Computed values

Formula & Case & Method & Remark & Result \\
\hline
gas-phase dissociation GaMe(SiMe3) → Ga(SiMe3) + CH3 & - & PBE0-D3(BJ)//ωB97X-D3(BJ) & not checked against measurements & bond dissociation energy (BDE) at 0 K 1.86 eV \\
pyrrole adsorbed on amorphous SiO2 with 4.1 OH per nm² & coverage 0.69 per nm², intact & RPBE-D3//r2SCAN+rVV10 & the same calculation in r2SCAN+rVV10 missed its lab check; one small patch, and a learned potential made the glass; the surface is metastable, as it has a lower form & adsorption energy, defined as E(adsorbate/surface) − E(surface) − E(free adsorbate) -0.80 eV \\
cleavage of one H atom from adsorbed CHCHC to form CHCC* and H* on the Sc/Si termination of ScSi(010) (axes chosen so that c < a < b) & - & RPBE//rev-vdW-DF2 & - & energy barrier for the surface reaction from the adsorbed initial state 1.73 eV \\
an isolated pair of neutral Al and Br atoms & lowest electronic state found, spin-unrestricted & scalar-relativistic r2SCAN & - & spin-squared expectation value ⟨S²⟩ at 0.5 Å 1.00; spin-squared expectation value ⟨S²⟩ at 0.6 Å 2.00; spin-squared expectation value ⟨S²⟩ at 0.7 Å 0.00; spin-squared expectation value ⟨S²⟩ at 0.8 Å 0.00; spin-squared expectation value ⟨S²⟩ at 0.9 Å 0.00; spin-squared expectation value ⟨S²⟩ at 1 Å 0.00 \\